crystal & case & method & outward normal displacement of Mo at t = 188.15 fs [Å] & outward normal displacement of Mo at t = 261.13 fs [Å] \\
\hline
initially bare Mo(100), then modified (added N: 5.1 per nm²) & recoil ejection of Mo from the surface, kick along the outward normal to the Mo atom, which has 9 Mo-Mo and 2 Mo-N bonds to the surface and lies 0.44 Å below the highest atom, 0.79 nm² cell at 0 K, one trajectory after a recoil of 7.589 eV & r²SCAN molecular dynamics & 3.50 & 4.01 \\